DFT results

We ran DFT-r2SCAN on TiHf2O6 (titanium hafnium oxide) (P-31m) and found that its average ε∞ is 5.655, its directionally averaged long-wavelength refractive index is 2.378 and its birefringence Δn (ne − no) is -0.090. We ran DFT-r2SCAN on Zr2VB4 (zirconium vanadium boride) (Immm) ((001) biaxial strain, ε∥ = +2.4%, ε⊥ = 0) (remark: without LO-TO splitting) and found that its highest Γ-point phonon frequency is 847 cm^-1. We ran DFT-HSE06 on LuNi2B2C (I4/mmm) (+1.5% uniaxial strain along [001]) and found that its electronic DOS in a window of about ±0.2 eV centered on the Fermi energy is 0.416 states/eV per atom, its strain energy per atom is 1.281 meV/atom and its uniaxial stress σ (positive in tension) is 3.272 GPa. When TiSe2 (titanium selenide) (R3m) is calculated with rVV10 (remark: without LO-TO splitting), the highest Γ-point phonon frequency is 280 cm^-1. We ran DFT-PBEsol on the Ti-Ta-Rh compound Ti2TaRh3 (P4/mmm) and found that its ΔEf is -0.7 eV per atom. When the La-Y-Pt compound LaYPt2 (Amm2) is calculated with SevenNet-0 (machine-learned potential), the ΔEf is -1.2 eV per atom. We ran DFT-r2SCAN on the Co-Ni-In compound Co2NiIn3 (P4/mmm) and found that its net magnetic moment μ is 0.3 Bohr magnetons per atom. We ran DFT-PBEsol on Cd2SrS3 (cadmium strontium sulfide) (Immm) and found that its transverse sound velocity vt of the polycrystalline aggregate is 2.415 km/s and its ΘD (elastic) is 287.3 K. We ran DFT-r2SCAN on LaY3Se6 (lanthanum yttrium selenide) (Fdd2) and found that its CBM effective mass is 0.48 mₑ. When IrBiTe (iridium bismuth telluride) (P213) is calculated with SOGGA11, the V/N is 23 Å^3/atom. When CaVZnF6 (P312) (+3.6% biaxial strain in the (0001) plane, other dimensions held) is calculated with DFT-HSE06 (remark: without LO-TO splitting), the highest Γ-point phonon frequency is 399 cm^-1. We ran HISS on Sc2C (P-3m1) and found that its electronic DOS in a window of about ±0.2 eV centered on the Fermi energy is 0.438 states/eV per atom and its ⟨vF⟩ is 2.909 10⁵ m/s. We ran DFT-r2SCAN on the Mn-Fe-Co-Ni compound MnFeCo2Ni8 (Fmm2) and found that its net magnetic moment μ is 1.3 Bohr magnetons per atom. When the Y-Ni-Hg-Sn compound YNiHgSn2 (I-4m2) is calculated with DFT-r2SCAN, the lowest optical phonon frequency at Γ (imaginary shown as negative) is -47.59 cm^-1. We ran DFT-HSE06 on Ca2Cu2PAs (P-6m2) (+0.8% uniaxial strain along [1-100]) and found that its V/N is 19 Å^3/atom. We ran PET-MAD-S 1.6 (machine-learned potential) on Li4RaSb2 (R-3m) (remark: without LO-TO splitting) and found that its highest Γ-point phonon frequency is 359 cm^-1. We ran HISS on Ba3InN3 (barium indium nitride) (P63/m) (constrained to the Ba3GaN3 lattice) and found that its calculated electronic band gap is 1.4 eV. We ran DFT-PBEsol on BaWSe4 (I41/amd) (+2% biaxial strain in the (001) plane) (remark: without LO-TO splitting) and found that its highest Γ-point phonon frequency is 316 cm^-1. When RbAu2PS4 (I222) is calculated with DFT-HSE06, the ΔEf is -0.5 eV per atom. When MnAl4 (Im-3m) (on the lattice of MnGa4) is calculated with TPSS, the net magnetic moment μ is 0.0 Bohr magnetons per atom. When ordered Ba0.5Ca0.5WO4 (I-4) is calculated with AM05, the ΔEf is -2.7 eV per atom. When CdSnPAs (I212121) ((100) biaxial strain, ε∥ = +2%, ε⊥ = 0) is calculated with HISS, the calculated electronic band gap is 0.9 eV. When BaMgAu2Al2 (P-3m1) is calculated with DFT-PBEsol, the lowest optical phonon frequency at Γ (imaginary shown as negative) is 59.39 cm^-1, the ab-plane electron-phonon resistivity at room temperature is 11.32 uOhm cm, the phonon-limited electrical resistivity ρc at room temperature is 356.4 uOhm cm, the electron-phonon coupling constant λ is 0.392 and the electronic mean free path ℓ at room temperature is 9.603 nm. When Cu3In3SiSe8 (P-4) is calculated with DFT-HSE06, the lowest optical phonon frequency at Γ (imaginary shown as negative) is 51.94 cm^-1.